## PuCl6 (R-3)
r²SCAN+rVV10 results
mean Bader charge (Pu): 2.24 e
mean Bader charge (Cl): -0.37 e

## C4H14F6N2O6P2U2 (P21/c)
r²SCAN+rVV10 results
mean Bader charge (N): -1.13 e
mean Bader charge (H): 0.13 e
mean Bader charge (U): 2.85 e
mean Bader charge (C): 0.27 e
mean Bader charge (P): 3.67 e
mean Bader charge (O): -1.51 e

## UMnNa2N4 (P2/m)
r2SCAN results
mean Bader charge (Na): 0.84 e
mean Bader charge (Mn): 1.60 e
mean Bader charge (U): 2.47 e
mean Bader charge (N): -1.44 e

## Au3Ba2Ge5 (Ibam)
r2SCAN results
mean Bader charge (Ba): 1.31 e
mean Bader charge (Au): -0.80 e
mean Bader charge (Ge): -0.04 e

## Ru3Hf3Ge2Si (P-62m)
r2SCAN results
mean Bader charge (Hf): 1.69 e
mean Bader charge (Ru): -0.93 e
mean Bader charge (Ge): -1.20 e
mean Bader charge (Si): 0.13 e

## Pd4CaSr2As3 (P-4m2)
r2SCAN results
mean Bader charge (Sr): 1.41 e
mean Bader charge (Ca): 1.33 e
mean Bader charge (Pd): -0.55 e
mean Bader charge (As): -0.65 e

## InK9Se7 (P21/c)
r²SCAN+rVV10 results
mean Bader charge (K): 0.79 e
mean Bader charge (In): 1.06 e
mean Bader charge (Se): -1.17 e

## RuBi2O6 (C2/m)
r2SCAN results
mean Bader charge (Bi): 2.04 e
mean Bader charge (Ru): 2.23 e
mean Bader charge (O): -1.05 e

## CrHgSeO6 (C2)
r2SCAN results
mean Bader charge (Hg): 1.28 e
mean Bader charge (Cr): 2.06 e
mean Bader charge (Se): 2.85 e
mean Bader charge (O): -1.03 e

## In4MgSc3 (I4/mmm)
r2SCAN results
mean Bader charge (Sc): 1.27 e
mean Bader charge (Mg): 1.45 e
mean Bader charge (In): -1.32 e

## RhGeS3 (C2/m)
r²SCAN+rVV10 results
mean Bader charge (Rh): 0.46 e
mean Bader charge (Ge): 1.37 e
mean Bader charge (S): -0.61 e

## Ba2MnSi2O7Cl (P4bm)
r²SCAN+U results
mean Bader charge (Ba): 1.66 e
mean Bader charge (Mn): 1.87 e
mean Bader charge (Si): 3.31 e
mean Bader charge (O): -1.58 e
mean Bader charge (Cl): -0.77 e